DFT results

Task: estimate the r²SCAN+rVV10 result for C₁₂H₁₀BiCl₃N₂ (space group P-1, No. 2).
Answer: me* 3.60 mₑ

Task: estimate the r²SCAN result for TiNbB3 (space group Cmcm).
Answer: size of the Nb NMR quadrupolar coupling CQ 32.5 MHz and highest ν_NQR(Nb) 5.40 MHz

Task: estimate the r²SCAN result for ScPtP (space group P-6m2, No. 187).
Answer: number of 3d electrons per scandium atom in filled states 1.8, mean energy of the filled scandium 3d states measured from the Fermi level -2.60 eV, number of 5d electrons per platinum atom in filled states 8.9, mean energy of the filled platinum 5d states measured from the Fermi level -4.27 eV, number of 3p electrons per phosphorus atom in filled states 3.9 and mean energy of the filled phosphorus 3p states measured from the Fermi level -4.42 eV

Q: What does r²SCAN give for PuAgCd (space group P-6m2, No. 187)?
A: The Pu 6d projected DOS at the Fermi level (states/eV per Pu atom) is 0.86, the Pu 5f projected DOS at the Fermi level (states/eV per Pu atom) is 1.84, the Ag 4d projected DOS at the Fermi level (states/eV per Ag atom) is 0.055 and the Cd 4d projected DOS at the Fermi level (states/eV per Cd atom) is 0.012.

Task: estimate the r²SCAN result for Ag₆AuF₁₂ (space group P-1, No. 2).
Answer: spin splitting between the valence band edges 0.10 eV and energy separation between the spin-up and spin-down conduction band minima 0.50 eV

Task: estimate the r²SCAN result for ZrNiAu (space group I4mm).
Answer: E_f -0.52 eV atom⁻¹

Task: estimate the r²SCAN result for In₅S₅Cl (space group P2₁/m, No. 11).
Answer: nearest-neighbour In–S distance 2.52 angstrom and nearest-neighbour In–Cl distance 2.78 angstrom

Task: estimate the r²SCAN+rVV10 result for Cs2KCuCl6 (space group Fm-3m).
Answer: number of 3p electrons per chlorine atom in filled states 5.6 and normalized first moment of the occupied Cl 3p projected density of states about the VBM -1.17 eV

Task: estimate the r²SCAN+rVV10 result for PtS₆Br₂ (space group P-1, No. 2).
Answer: energy separation between the two highest valence bands 0.09 eV

Task: estimate the HSE06 result for CsBe₂MoF₈ (space group R-3, No. 148).
Answer: calculated Eg^dir 5.36 eV

Task: estimate the r²SCAN+rVV10 result for Ca₃Pt₂Bi₃ (space group Cmcm, No. 63).
Answer: E_f -0.84 eV atom⁻¹

Task: estimate the r²SCAN+U result for NaUSiO₅ (space group C2/c, No. 15).
Answer: unsigned on-site spin magnetic moment (U, w/ SOC) 0.83 Bohr magnetons

Task: estimate the HSE06 result for TlAgUTe₃ (space group Cmcm, No. 63).
Answer: calculated VBM–CBM gap 1.38 eV

Task: estimate the r²SCAN+U result for cubic quadruple perovskite CdMn₇O₁₂.
Answer: Im ε_inter at ħω = 3 eV 2.0 and Im ε_inter at ħω = 5 eV 8.3

Task: estimate the r²SCAN result for Rh2CoSb (space group I4/mmm).
Answer: single-crystal elastic constant C11 282 GPa, single-crystal elastic constant C12 141 GPa, single-crystal elastic constant C13 168 GPa, single-crystal elastic constant C33 298 GPa, single-crystal elastic constant C44 95.1 GPa and single-crystal elastic constant C66 115 GPa

Q: What does r²SCAN give for LaAg₂Al₁₀ (space group Fmmm, No. 69)?
A: The La 5d projected DOS at the Fermi level (states/eV per La atom) is 0.53, the La 4f projected DOS at the Fermi level (states/eV per La atom) is 0.17, the Ag 4d projected DOS at the Fermi level (states/eV per Ag atom) is 0.057 and the Al 3p projected DOS at the Fermi level (states/eV per Al atom) is 0.23.

Q: What does r²SCAN give for Sr₂Ge₃O₈ (space group C2/m, No. 12)?
A: The energy separation between the two highest valence bands is 0.18 eV.

Task: estimate the r²SCAN result for Cs3TiF8 (space group Cmcm).
Answer: magnetic polarization J 0.045 T

Q: What does r²SCAN give for La₄Ni₃Ge₈ (space group Pmm2, No. 25)?
A: The average partial charge on lanthanum by Bader partitioning is 1.51 e, the average partial charge on nickel by Bader partitioning is -0.45 e and the average partial charge on germanium by Bader partitioning is -0.58 e.

Task: estimate the r²SCAN result for La₂RhPt₇P (space group Amm2, No. 38).
Answer: La 5d projected DOS at the Fermi level (states/eV per La atom) 0.25, La 4f projected DOS at the Fermi level (states/eV per La atom) 0.040, Rh 4d projected DOS at the Fermi level (states/eV per Rh atom) 0.33, Pt 5d projected DOS at the Fermi level (states/eV per Pt atom) 0.36 and P 3p projected DOS at the Fermi level (states/eV per P atom) 0.25

Task: estimate the r²SCAN result for LiAtO₃ (space group P6₃, No. 173).
Answer: number of 6p electrons per astatine atom in filled states 2.0, normalized first moment of the occupied At 6p projected density of states about the VBM -4.95 eV, number of 2p electrons per oxygen atom in filled states 5.0 and normalized first moment of the occupied O 2p projected density of states about the VBM -2.16 eV

Task: estimate the r²SCAN result for ScFeCo2C (space group P4/mmm).
Answer: number of 2p electrons per carbon atom in filled states 3.6 and mean energy of the filled carbon 2p states measured from the Fermi level -5.40 eV

Task: estimate the r²SCAN result for HfZrZn₂In (space group Amm2, No. 38).
Answer: E_f -0.35 eV atom⁻¹

Task: estimate the r²SCAN result for FeNiPt₄ (space group Cmmm, No. 65).
Answer: Im ε_inter at ħω = 0.5 eV 60, Im ε_inter at ħω = 0.75 eV 43, Im ε_inter at ħω = 1 eV 47, Im ε_inter at ħω = 1.25 eV 46, Im ε_inter at ħω = 1.5 eV 40 and Im ε_inter at ħω = 2 eV 29

Task: estimate the GW (G0W0@r²SCAN) result for B1 ScN.
Answer: calculated VBM–CBM gap 1.09 eV
Experimentally, it has a band gap of 0.9 eV.

Task: estimate the r²SCAN result for K₆AgSn₂ (space group R-3m, No. 166).
Answer: calculated VBM–CBM gap 0.00 eV

Q: What does r²SCAN+rVV10 give for CsGdCrS3 (space group Cmcm)?
A: The E(VB) − E(VB−1) in the spin channel of the valence-band maximum is 0.06 eV.

Task: estimate the r²SCAN result for chalcopyrite CuGaS2 (space group I-42d).
Answer: size of the Ga NMR quadrupolar coupling CQ 1.76 MHz, highest ν_NQR(Ga) 0.882 MHz, zz component of the S electric-field-gradient tensor in its principal axis system -7.37 ×10²¹ V/m², S-site field-gradient asymmetry parameter 0.83, size of the S NMR quadrupolar coupling CQ 12.4 MHz and highest ν_NQR(S) 6.85 MHz

Q: What does r²SCAN give for WCr2Al (space group Imm2)?
A: The E_f is -0.01 eV atom⁻¹.

Task: estimate the r²SCAN result for Ti₆NSe₂ (space group C2/m, No. 12).
Answer: zz component of the N electric-field-gradient tensor in its principal axis system 0.90 ×10²¹ V/m², N-site field-gradient asymmetry parameter 0.13, size of the N NMR quadrupolar coupling CQ 0.445 MHz, highest ν_NQR(N) 0.347 MHz, zz component of the Se electric-field-gradient tensor in its principal axis system -6.48 ×10²¹ V/m² and Se-site field-gradient asymmetry parameter 0.76

Task: estimate the r²SCAN result for ScPd₅Ag₂ (space group I4/mmm, No. 139).
Answer: DOS at the Fermi level 0.39 per eV per atom

Task: estimate the r²SCAN result for Ca₃ScTa₃N₈ (space group R-3m, No. 166).
Answer: number of 3d electrons per scandium atom in filled states 1.4, normalized first moment of the occupied Sc 3d projected density of states about the VBM -2.66 eV, number of 5d electrons per tantalum atom in filled states 2.7, normalized first moment of the occupied Ta 5d projected density of states about the VBM -3.90 eV, number of 2p electrons per nitrogen atom in filled states 4.3 and normalized first moment of the occupied N 2p projected density of states about the VBM -2.83 eV